| Formula | Space group | System | Functional | Remark | Surface formation energy [J m-2] |
|---|---|---|---|---|---|
| TaRh3(0001) surface | P63/mmc, #194 | d_slab = 6.6 Å | HSE06 | doubtful: it includes the strain energy of another functional's geometry | 2.74 |
| Hf3Ru2Ir | P4/mmm | (101) surface, 9.2 Å film | r2SCAN | - | 2.59 |
| Au4GaSnSb2 | I4/mmm | (100) surface, 8.4 Å film | HISS | doubtful: it includes the strain energy of another functional's geometry | 0.35 |
| PtAg2(100) surface | P2/m, #10 | d_slab = 13.9 Å | MS-B86bl | doubtful: it includes the strain energy of another functional's geometry | 0.99 |
| δ′-Ti2N(101) surface | - | d_slab = 3.7 Å | PBEsol | - | 2.64 |
| InGaPAs(010) surface | Pmm2, #25 | d_slab = 10.2 Å | r2SCAN | - | 0.69 |
| Fe3Al2Si(10-10) surface | P63/mmc, #194 | d_slab = 12.4 Å | MACE-MPA-0 (machine-learned potential) | - | 1.80 |
| MoRu4Al3 | I4/mmm | (100) surface, 10.6 Å film | PBEsol | - | 2.69 |
| In2F3(110) surface | C2/m, #12 | d_slab = 8.2 Å | PET-OMAD-S (machine-learned potential) | - | 0.20 |
| Sc2Ag2SnS6(010) surface | C2/m, #12 | d_slab = 5.6 Å | r2SCAN+rVV10 | - | 1.16 |
| Li4SeO5(001) surface | C2/c, #15 | d_slab = 15.5 Å | SevenNet-l3i5 (machine-learned potential) | - | 0.58 |
| SnTiO3(010) surface | P21/m, #11 | d_slab = 7.5 Å | HSE06 | - | 0.37 |
| CoPdSb2(10-10) surface | P-3m1, #164 | d_slab = 6.8 Å | r2SCAN+rVV10 | - | 1.20 |
| MgLa2Al(110) surface | P4/mmm, #123 | d_slab = 10.7 Å | r2SCAN+D3(BJ)-ATM | - | 0.97 |
| LaCoC(010) surface | P21/c, #14 | d_slab = 6.2 Å | PET-OMat-S (machine-learned potential) | - | 1.17 |
| ZrNbNiP | P21/m | (010) surface, 5.3 Å film | r2SCAN | - | 2.37 |
| Cd2HgS3(010) surface | Cmc21, #36 | d_slab = 3.6 Å | PBEsol | - | 0.27 |
| Cd2HgTe3 | Pmn21 | (100) surface, 9.2 Å film | LDA | doubtful: it includes the strain energy of another functional's geometry | 0.31 |
| NaCrSe2(11-20) surface | R3m, #160 | d_slab = 9.3 Å | SevenNet-0 (machine-learned potential) | - | 0.54 |
| Ba2AuCu | Amm2 | (010) surface, 4.5 Å film | PET-OMAD-S (machine-learned potential) | - | 0.42 |
| Pd3NiSb8(0001) surface | R-3, #148 | d_slab = 3.7 Å | PBEsol | - | 0.55 |
| HfZr2Ga2(101) surface | P4/mbm, #127 | d_slab = 11.5 Å | r2SCAN+rVV10 | - | 2.25 |
| Ag8Zn2Ga(001) surface | C2/m, #12 | d_slab = 12.2 Å | HSEsol | doubtful: it includes the strain energy of another functional's geometry | 1.23 |
| Pt8Ge(001) surface | I4/mmm, #139 | d_slab = 4.0 Å | SCAN+rVV10 | doubtful: it includes the strain energy of another functional's geometry | 2.16 |